Calculated properties

Formula	Symmetry	System	Method	Remark	E_vac − EF [eV]
(11-20) CoPtGe4 surface	#166	4.1 Å thick	DFT (PBEsol)	-	4.56
(100) D022 NbAl3 surface	-	5.7 Å thick	vdW-DF-cx	-	4.16
(001) Ti5MnPt6 surface	#71	11.8 Å thick	r2SCAN+rVV10	doubtful	4.47
(010) Ta5Mo3 surface	#12	6.4 Å thick	hybrid DFT (HSE06)	-	3.92
(110) NbV2Mo surface	#123	6.5 Å thick	DFT (r2SCAN)	-	4.69
(110) V3W5 surface	#123	10.9 Å thick	DFT (r2SCAN)	-	4.89
RhSbS3	-	Sn at the Rh position in a sheet, 1/8 substitution	optPBE-vdW	doubtful	5.19
ScHf2Zr3N6	C2/m	(010) surface, 14.4 Å film	SOGGA	-	2.96
(010) Y2RhSn surface	#11	7.7 Å thick	DFT (PBEsol)	-	3.43
MgAg3	-	(0001)-cut slab, t ≈ 7 Å, outermost Ag atoms replaced with Cu	BLYP	-	3.42
(110) Fe2CoAl surface	#216	9.9 Å thick	DFT (PBEsol)	-	4.86
(111) MgGa3 surface	#221	4.8 Å thick	BEEF-vdW	-	4.04
(101) Ca4AlSn3 surface	#140	5.3 Å thick	hybrid DFT (HSE06)	-	2.96
Pt4Pd5Zn4	-	(110)-cut slab, slab thickness of about 14 Å, indexed in the ordered cell, Pt atoms nearest the surface replaced with Ni	DFT (PBEsol)	-	4.72
(110) Rh5Cu surface	#123	3.8 Å thick	hybrid DFT (HSE06)	-	5.16
(10-10) AuBi2Sb surface	#166	7.4 Å thick	DFT (PBEsol)	-	4.20
Ir4Rh	I4/m	(110) surface, 4.3 Å film	DFT (PBEsol)	-	5.20
(001) Ti6TaCo5 surface	#71	6.3 Å thick	DFT (r2SCAN)	doubtful	4.15
1T-Ta2CS2	#164	nanosheet, N = 2 layers	rVV10	-	5.54
(11-20) CaMgAu2 surface	#166	9.3 Å thick	DFT (LDA)	-	3.94
(100) SrCuGa2Al surface	#119	6.3 Å thick	r2SCAN+SOC	-	3.52
MgSc3In2	-	(110) film, about 8 Å thick, with Al for the outermost In	DFT (r2SCAN)	-	3.90
Nb2CrRu	P4/mmm	(110) surface, 4.4 Å film	mBEEF	-	4.39
(110) ordered W0.5Mo0.5Al surface	#99	11.4 Å thick	HSE03+SOC	-	4.63
(001) LaIn3Bi2 surface	#15	9.2 Å thick	DFT (PBEsol)	-	3.83
TaW6	I4/mmm	(100) surface, 6.3 Å film	DFT (r2SCAN)	-	4.11
(100) LaRuGe surface	#129	17.2 Å thick	r2SCAN+SOC	-	3.18
(001) YbAuIn2 surface	#63	15.0 Å thick	MS-PBEl	-	3.95
(110) CaScHf2N4 surface	#74	9.1 Å thick	DFT (r2SCAN)	-	1.97
(100) B3N2As surface	#119	5.7 Å thick	DFT (PBEsol)	-	3.98
SrLaIr2Ga2	P-3m1	(11-20) surface, 6.4 Å film	HSEsol	-	3.36
Ba2PtGa	R3m	(11-20) surface, 9.0 Å film	DFT (r2SCAN)	-	2.53